Within SevenNet-0 (machine-learned potential), Ga4Al2P3Sb3 in P-4m2 (+2.4% uniaxial strain along [110]) is found to have a volume of 25.0 Å³/atom.